Calculations on AlScN2 (I41/amd, no. 141) (biaxially strained by -4.5% in the (110) plane, cell otherwise fixed) with Hartree-Fock yield a calculated E_gap of 9.15 eV. Calculations on Al3CoCr2 (P4/mmm, no. 123) with DFT (PBEsol) (remark: not the ground state) yield a B0 of 139 GPa. Calculations on ScMoN3 (Pmc21) with r2SCANh yield a calculated E_gap of 1.73 eV. With DFT (r2SCAN), we obtain for InCsS2 (C2/c, no. 15) (in the CsGaS2 lattice) a lowest optical phonon frequency at Γ (imaginary shown as negative) of 43.29 1/cm, a ⟨ε∞⟩ of 3.866 and a polarization-averaged long-wavelength refractive index of 1.966. With mBEEF, we obtain for AlGaInAs3 (Cm, no. 8) a hole effective mass (harmonic mean over directions) of 0.154 mₑ. With DFT-LDA, we obtain for Ru3CN2 (Amm2, no. 38) a near-Fermi-level density of states (DOS, window half-width ≈ 0.2 eV) of 0.643 states/eV per atom. With DFT (r2SCAN), we obtain for PdZnSc2 (Fm-3m, no. 225) (remark: without LO-TO splitting) a highest-frequency Γ mode without LO–TO splitting of 231 1/cm. Calculations on AlGaN2 (Pmmn, no. 59) with GW (G0W0@HSE06) yield a calculated E_gap of 3.98 eV.